Simulation summary

BLYP+D3 predicts that MgZn3O4 [Pmm2] (+0.75% isotropic strain within the (001) plane) has a CBM effective mass of 0.21 mₑ.
PBEsol predicts that Rh5Ga2As [Pbam] has a longest Ga bond length in the first coordination shell of 2.978 Å.